Calculated properties

r²SCAN predicts that a Ga atom (bonded to 4 O; 3.17 Å from the defect) at interstitial H (charge +1; as a hydroxyl; nearest metals Ga at 2.5 Å, In at 2.7 Å, Ga at 2.9 Å, Ga at 3.2 Å and In at 3.2 Å) in In-Ga-O in the amorphous phase (In:Ga at. ratio 3:1) (remark: not checked against measurements; a learned potential made the glass; without the cell's charged background, about 0.2 eV higher per unit of positive charge; with the core hole its sign may differ) has an initial-state Ga 1s core-level shift (CLS) from the mean Ga binding energy in the defect-free film of 0.38 eV and a Ga 1s BE shift (initial state only, same atom, defective minus pristine) of 0.09 eV.

r²SCAN predicts that a Ga atom (bonded to 4 O; 3.23 Å from the defect) at interstitial H (charge -1; as H on metal; nearest metals Zn at 1.7 Å, Ga at 1.7 Å, Zn at 2.7 Å, Ga at 3.2 Å and Ga at 3.2 Å) in am-InGaZnO4 (remark: not checked against measurements; a learned potential made the glass; usually not the lowest form at this charge; without the cell's charged background, about 0.2 eV higher per unit of positive charge; with the core hole its sign may differ) has an initial-state Ga 1s core-level shift (CLS) from the mean Ga binding energy in the defect-free film of -0.20 eV and a Ga 1s BE shift (initial state only, same atom, defective minus pristine) of -0.15 eV.

r²SCAN predicts that a Ga atom (bonded to 5 O; 3.74 Å from the defect) at an O vacancy (charge +2; the missing O was bonded to 3 Ga; nearest metals Ga at 1.9 Å, Ga at 1.9 Å, Ga at 2.4 Å, Zn at 2.7 Å and Zn at 3.1 Å) in amorphous In-Ga-Zn oxide (In:Ga:Zn = 1:3:2) (remark: not checked against measurements; a learned potential made the glass; without the cell's charged background, about 0.2 eV higher per unit of positive charge; with the core hole its sign may differ) has an initial-state Ga 1s core-level shift (CLS) from the mean Ga binding energy in the defect-free film of 0.60 eV and a Ga 1s BE shift (initial state only, same atom, defective minus pristine) of 0.21 eV.

r²SCAN predicts that a Ga atom (bonded to 4 O; 3.41 Å from the defect) at an O vacancy holding one H (charge -1; as H on metal; the missing O was bonded to 2 In and 2 Ga; nearest metals Ga at 1.9 Å, Ga at 2.4 Å, In at 2.5 Å, In at 2.6 Å and In at 2.7 Å) in amorphous In-Ga oxide (In:Ga = 1:2) (remark: not checked against measurements; a learned potential made the glass; metals trap two of the electrons, and in HSE06 such forms are almost never as stable as charge +1; without the cell's charged background, about 0.2 eV higher per unit of positive charge; with the core hole its sign may differ) has an initial-state Ga 1s core-level shift (CLS) from the mean Ga binding energy in the defect-free film of 0.04 eV and a Ga 1s BE shift (initial state only, same atom, defective minus pristine) of -0.09 eV.

r²SCAN gives a Ga atom (bonded to 4 O; 2.84 Å from the defect) at an O vacancy holding one H (charge +1; as H on metal; the missing O was bonded to 3 Ga; nearest metals Ga at 1.8 Å, Ga at 2.0 Å, Ga at 2.1 Å, Ga at 2.8 Å and Ga at 3.4 Å) in amorphous In-Ga-Zn oxide (In:Ga:Zn = 1:4:1) (remark: not checked against measurements; a learned potential made the glass; without the cell's charged background, about 0.2 eV higher per unit of positive charge; with the core hole its sign may differ) an initial-state Ga 1s core-level shift (CLS) from the mean Ga binding energy in the defect-free film of -0.19 eV and a Ga 1s BE shift (initial state only, same atom, defective minus pristine) of 0.16 eV.

r²SCAN predicts that a Ga atom (bonded to 4 O; 3.80 Å from the defect) at interstitial H (charge -1; as a hydroxyl; nearest metals Ga at 2.4 Å, In at 2.5 Å, Ga at 3.0 Å, In at 3.3 Å and Ga at 3.3 Å) in a-In–Ga–Zn–O with cation ratio In:Ga:Zn = 1:2:1 (remark: not checked against measurements; a learned potential made the glass; metals trap two of the electrons, and in HSE06 such forms are almost never as stable as charge +1; includes a lasting rearrangement of the glass; without the cell's charged background, about 0.2 eV higher per unit of positive charge; with the core hole its sign may differ) has an initial-state Ga 1s core-level shift (CLS) from the mean Ga binding energy in the defect-free film of 0.01 eV and a Ga 1s BE shift (initial state only, same atom, defective minus pristine) of -0.04 eV.

r²SCAN predicts that a Ga atom (bonded to 4 O; 3.68 Å from the defect) at an O vacancy (charge +2; the missing O was bonded to 1 Ga and 2 Zn; nearest metals Ga at 1.8 Å, Zn at 2.1 Å, Zn at 2.2 Å, Ga at 3.2 Å and Zn at 3.5 Å) in Ga-Zn-O in the amorphous phase (Ga:Zn at. ratio 1:1) (remark: not checked against measurements; a learned potential made the glass; without the cell's charged background, about 0.2 eV higher per unit of positive charge; with the core hole its sign may differ) has an initial-state Ga 1s core-level shift (CLS) from the mean Ga binding energy in the defect-free film of -0.39 eV and a Ga 1s BE shift (initial state only, same atom, defective minus pristine) of -0.29 eV.

r²SCAN gives a Ga atom (bonded to 4 O; 2.67 Å from the defect) at interstitial H (charge -1; as a hydroxyl; nearest metals Zn at 2.2 Å, In at 2.4 Å, In at 2.6 Å, Ga at 2.7 Å and Zn at 3.2 Å) in a-In–Ga–Zn–O with cation ratio In:Ga:Zn = 4:1:1 (remark: not checked against measurements; a learned potential made the glass; the structure isn't a minimum in HSE06; metals trap two of the electrons, and in HSE06 such forms are almost never as stable as charge +1; includes a lasting rearrangement of the glass; without the cell's charged background, about 0.2 eV higher per unit of positive charge; with the core hole its sign may differ) an initial-state Ga 1s core-level shift (CLS) from the mean Ga binding energy in the defect-free film of -0.06 eV and a Ga 1s BE shift (initial state only, same atom, defective minus pristine) of 0.06 eV.

r²SCAN predicts that a Ga atom (neighbours O at 1.82, 1.89, 1.95, 2.04 and 2.04 Å; nearest metal Ga at 3.11 Å; 2.0 Å from the defect) at an O vacancy (charge +2; the missing O was bonded to 3 Ga; nearest metals Ga at 1.7 Å, Ga at 2.0 Å, Ga at 2.0 Å, Ga at 3.0 Å and Ga at 3.5 Å) in am-Ga2O3 (remark: not checked against measurements; a learned potential made the glass; includes a lasting rearrangement of the glass; without the cell's charged background, about 0.2 eV higher per unit of positive charge; with the core hole its sign may differ) has an initial-state Ga 1s core-level shift (CLS) from the mean Ga binding energy in the defect-free film of 0.23 eV and a Ga 1s BE shift (initial state only, same atom, defective minus pristine) of 0.32 eV.

r²SCAN predicts that a Ga atom (bonded to 4 O; 2.65 Å from the defect) at an O vacancy (charge +2; the missing O was bonded to 1 In and 2 Ga; nearest metals Ga at 1.9 Å, In at 2.5 Å, Ga at 2.7 Å, In at 3.4 Å and Ga at 3.5 Å) in In-Ga-O in the amorphous phase (In:Ga at. ratio 1:1) (remark: not checked against measurements; a learned potential made the glass; includes a lasting rearrangement of the glass; without the cell's charged background, about 0.2 eV higher per unit of positive charge; with the core hole its sign may differ) has an initial-state Ga 1s core-level shift (CLS) from the mean Ga binding energy in the defect-free film of 0.31 eV and a Ga 1s BE shift (initial state only, same atom, defective minus pristine) of 0.29 eV.